[r2SCAN+rVV10] Ba2GaNi [R3m]: maximum spin moment within an atomic sphere = 0.06 μ_B
[r2SCAN+rVV10] Br6InSnTl [P312]: dNN(In–Br) = 2.70 Å, dNN(Sn–Br) = 2.97 Å, dNN(Tl–Br) = 3.26 Å